Within RPBE, rhombohedral CoNi4Be5 (space group R-3m, rhombohedral) (slab: large) (remark: +0.18 eV on another face) is found to have a ΔE_H* − ΔE_N* (RPBE) of 0.54 eV.